When AuLaSi [No. 109] is calculated with SevenNet-0 (machine-learned potential), the energy of formation is -0.85 eV/atom.
We ran SevenNet-0+D3(BJ) (machine-learned potential) on Pb2ZrTiO6 [P4/mcc] and found that its energy of formation is -2.43 eV/atom.
When In2CS [No. 156] is calculated with GGA-PBEsol, the energy of formation is 0.26 eV/atom.
When Pb2SnTiO6 [P21/c] is calculated with MACE-MPA-0 (machine-learned potential), the energy of formation is -1.99 eV/atom.
We ran MACE-MPA-0 (machine-learned potential) on ScAlO3 [Imma] and found that its energy of formation is -3.34 eV/atom.
When a sheet of Sn2SeTe3 is calculated with PW91 (remark: doubtful: it includes the strain energy of another functional's geometry), the energy of formation is -0.11 eV/atom.
When CoInO3 [No. 194] is calculated with r²SCAN (remark: doubtful: it includes the strain energy of another functional's geometry), the energy of formation is -1.42 eV/atom.
When Co2PdMn [P21/m] is calculated with MACE-MPA-0 (machine-learned potential), the energy of formation is 0.08 eV/atom.
When Ta3CrVC5 [R3m] is calculated with GGA-PBE, the energy of formation is -0.43 eV/atom.
When WGeSi [No. 107] is calculated with PET-OMat-S (machine-learned potential), the energy of formation is -0.10 eV/atom.
When SnTeO4 [No. 65] is calculated with GGA-PBEsol, the energy of formation is -1.23 eV/atom.
We ran GGA-PBEsol on Ni2CoTiSi4 [No. 6] and found that its energy of formation is -0.47 eV/atom.
We ran PET-MAD-S 1.6 (machine-learned potential) on NaAsF6 [R-3] and found that its energy of formation is -2.56 eV/atom.
We ran GGA-PBE on Co7Mn [No. 123] and found that its energy of formation is 0.07 eV/atom.
We ran LDA on ZnCdSeTe [No. 25] and found that its energy of formation is -0.46 eV/atom.
We ran rev-vdW-DF2 on PdBrI [No. 160] and found that its energy of formation is -0.41 eV/atom.
When Mo4TaSc [No. 216] is calculated with rSCAN (remark: doubtful: it includes the strain energy of another functional's geometry), the energy of formation is -0.03 eV/atom.
When ZrWO4 [No. 123] is calculated with LDA, the energy of formation is -3.00 eV/atom.
When PbSi3C2Ge2 [No. 156] is calculated with SevenNet-l3i5 (machine-learned potential) (remark: doubtful: it includes the strain energy of another functional's geometry), the energy of formation is 0.19 eV/atom.
We ran r²SCAN on In2PN [No. 160] and found that its energy of formation is -0.04 eV/atom.
We ran PBE+D4 on CuPt-ordered InGaSb2 [R3m] (remark: doubtful: it includes the strain energy of another functional's geometry) and found that its energy of formation is -0.04 eV/atom.
We ran PET-OMat-S (machine-learned potential) on Li4AuInPb2 [R-3m] and found that its energy of formation is -0.34 eV/atom.
When SnTh2 [No. 140] is calculated with GGA-PBEsol, the energy of formation is -0.46 eV/atom.
When Ni2Ir4Ge3 [No. 38] is calculated with SCAN (remark: doubtful: it includes the strain energy of another functional's geometry), the energy of formation is -0.08 eV/atom.
When Pt2W3Si4 [No. 12] is calculated with TPSS (remark: doubtful: it includes the strain energy of another functional's geometry), the energy of formation is -0.09 eV/atom.
We ran GGA-PBEsol on Ti2CrMnO6 [No. 146] (remark: not the ground state) and found that its energy of formation is -2.48 eV/atom.
We ran PET-OMat-S (machine-learned potential) on Al2CuAg [No. 187] and found that its energy of formation is -0.09 eV/atom.
We ran rVV10 on rock-salt boron nitride and found that its energy of formation is 0.62 eV/atom. Experimentally, BN (hexagonal (h-BN), P63/mmc) has a formation enthalpy of -251 kJ/mol (298 K).
When Ti4SSeTe6 [No. 6] is calculated with GGA-PBE (remark: doubtful: it includes the strain energy of another functional's geometry), the energy of formation is -0.72 eV/atom.
When NbTaY2O8 [No. 30] is calculated with MACE-MPA-0 (machine-learned potential), the energy of formation is -3.18 eV/atom.
We ran PBE+D3(BJ) on AlB3N4 [No. 12] and found that its energy of formation is -0.93 eV/atom.
We ran GGA-PBE on CdZn7S8 [No. 156] and found that its energy of formation is -0.77 eV/atom.